Simulation summary

| crystal | space group | case | method | remark | result |
|---|---|---|---|---|---|
| Cs$_{6}$TlPb$_{5}$Br$_{18}$ | P$\bar{1}$, No. 2 | - | r2SCAN+rVV10 | - | cell volume per atom 39.1 A^3/atom |
| W$_{4}$Mo$_{3}$As$_{14}$Te$_{14}$ | P3, No. 143 | - | optB86b-vdW | - | cell volume per atom 27.0 A^3/atom |
| hexagonal YGaO$_{3}$ | P6$_{3}$cm, No. 185 | - | DD-r2SCANH with spin-orbit coupling | - | difference between the lowest direct and fundamental band gaps (E$_{dir}$ − E$_{g}$) in DD-r2SCANH 0.03 eV |
| (111) ordered Hf$_{0.5}$Ti$_{0.5}$Ir$_{3}$ surface | Fm$\bar{3}$m, No. 225 | sites: 2 | RPA, on RPBE's structures | - | CO adsorption energy E$_{ads}$ calculated within the random-phase approximation (RPA) -1.89 eV |
| Co$_{2}$GeO$_{6}$ | P4$_{2}$/mnm, No. 136 | - | DFT (r2SCAN) | - | ρ 5.99 g/cc; cohesion energy 4.68 eV atom⁻¹; total DOS at the Fermi energy 0.176 per eV per atom |
| Zn$_{2}$GaSbN$_{4}$ | Pc, No. 7 | N-site vacancy | a hydrogen-like model (on r2SCAN+rVV10's band mass) | a hydrogen-like estimate | DD-RSH-CAM donor transition level below the conduction band minimum 0.02 eV; DD-RSH-CAM depth of the deepest anion vacancy defect level, measured from the nearer of the VBM and CBM 0.02 eV |
| (100) Mg$_{5}$RhPd$_{5}$Pb surface | I$\bar{4}$m2, No. 119 | - | DFT (r2SCAN) | - | vacuum work function 4.07 eV |
| (10$\bar{1}$0) NiAl$_{2}$GeO$_{6}$ surface | P$\bar{3}$m1, No. 164 | - | r2SCAN+U | - | ionization potential (IP) 5.05 eV |
| double perovskite La$_{2}$CoFeO$_{6}$ | R$\bar{3}$, No. 148 | - | r2SCAN+U | - | ρ 7.01 g/cc; formation energy ΔE$_{cp}$ relative to the most competing phases -5 meV/atom |
| TlAgF$_{2}$ | Pnma, No. 62 | - | DFT (r2SCAN) | - | net magnetization 0.00 Bohr magnetons per atom |
| (100) Sn$_{3}$O$_{4}$ surface | P2$_{1}$/c, No. 14 | - | DFT (r2SCAN) | - | surface energy 0.08 J m⁻² |
| BaAl$_{2}$ON$_{2}$ | Pca2$_{1}$, No. 29 | - | r2SCAN+rVV10 | - | calculated electronic band gap 1.82 eV |
| BaAl2O(BO3)2 | Cmcm | - | DFT (r2SCAN) | - | ΔH$_{f}$ -3.01 eV atom⁻¹ |
| Rb$_{3}$Sc$_{3}$Te$_{2}$Se$_{4}$ | P$\bar{3}$m1, No. 164 | elements: metals | r2SCAN+rVV10 | - | minimum swap energy ΔE$_{swap}$ over pairs of unlike atoms 3.45 eV |
| ScB$_{2}$C$_{2}$ | Pbam, No. 55 | rich: C | DFT (r2SCAN) | - | surface energy of the most stable face and termination under the most C-rich conditions 1.79 J m⁻² |
| Na$_{6}$HgTe$_{3}$ | I4/mmm, No. 139 | - | r2SCAN+rVV10 | - | cell volume per atom 29.8 A^3/atom |